La2RhIrGe4 (Amm2) by r2SCAN => n(La 5d) per atom summed over filled states 2.1, mean energy of the filled lanthanum 5d states measured from the Fermi level -2.53 eV, n(La 4f) per atom summed over filled states 0.2, mean energy of the filled lanthanum 4f states measured from the Fermi level -1.76 eV, n(Rh 4d) per atom summed over filled states 8.4, mean energy of the filled rhodium 4d states measured from the Fermi level -2.76 eV
Au4Ga2Na (P21/c, #14) by r2SCAN => L* 85, CIELAB a* (+ red, − green) 0.00, CIE 1976 b* coordinate 2, CIELAB chroma 2